{"formula": "Cu", "sg": "Fm-3m", "case": "Si_Cu + C_i defect complex, supercell with 108 lattice sites", "xc": "r2SCAN meta-GGA", "Si–C interatomic distance (most energetically favourable geometry identified) [angstrom]": 1.84}
{"formula": "Re(0001) with 5.7 Cl per nm² on its terrace", "case": "etch step *ReCl3 + *Cl → ReCl4(g) (the Re is an adatom, and takes Cl from the terrace), 1.05 nm² cell", "xc": "RPBE//r2SCAN+rVV10", "remark": "not checked against measurements", "Ea [eV]": 0.23, "Ea,rev (from the adsorbed products) [eV]": 0.21}